Compound & Symmetry & Case & Functional & Remark & Result \\
\hline
CdZnS2 & P3m1 & (11-20) surface, 5.9 Å film & PET-OMat-S (machine-learned potential) & - & surface formation energy 0.34 J m⁻² \\
Mo3Re & P4/mmm & neutral Mo vacancy (next to 8 Mo), 32-atom cell & PBEsol & - & average DOS within approximately ±0.4 eV of the Fermi level 0.815 states/eV per atom \\
YLuCl6 & C2 & sheet, 4 layers & vdW-DF-cx & - & calculated direct band gap 4.624 eV \\
antiperovskite Ca$_3$SnO & Pm$\bar{3}$m, no. 221 & - & PBEsol+D3 & doubtful & polycrystalline longitudinal elastic wave velocity v$_l$ 5.821 km/s; S-wave velocity of the polycrystalline material 3.653 km/s; Debye temperature Θ$_D$ from the average sound velocity 431.5 K \\
CoNiSi$_2$ & P4/mmm, no. 123 & (110) facet, t$_{film}$ = 11.8 Å & PBEsol & - & surface formation energy 1.02 J m⁻² \\
CaMnFeAs$_2$ & I$\bar{4}$m2, no. 119 & (100) facet, t$_{film}$ = 5.7 Å & PBEsol & - & net spin moment 0.90 μB per atom \\
LaMnFeGe2 & I-4m2 & (100) surface, 6.2 Å film & MACE-MPA-0 (machine-learned potential) & - & surface formation energy 1.32 J m⁻² \\
W6Mo & C2/m & neutral W vacancy (next to 1 Mo and 7 W), 28-atom cell & r2SCAN & - & mean radial shift ⟨Δr⟩ of the defect's first neighbours (negative if inward) -0.023 Å; maximum displacement of a host atom from its unrelaxed position 0.035 Å \\